Computed values

Within rev-vdW-DF2, Ni_3/ZnO(10-10) (wurtzite, bare surface) (lowest form found, unreacted with the surface) (remark: the same calculation in r2SCAN+rVV10 missed its lab check; rests on an intact structure that is metastable against reacting with the surface) is found to have a formation energy per atom with respect to bulk metal of 1.57 eV. Within B3LYP-D4/C-PCM, HF2⁻-mediated Si–N bond breaking in the Si(NH2)3-NH2 cluster model of silicon nitride in water (no further explicit waters, etchant at 1 mol/L, associative path) (remark: this method missed its lab check; with so few waters the barrier may be far off; ωB97M-V's Si-N barriers are far below those from measured etch rates) is found to have a free-energy increase ΔG at 25 °C between the two states identified by ωB97M-V as setting the barrier of 69.3 kJ/mol.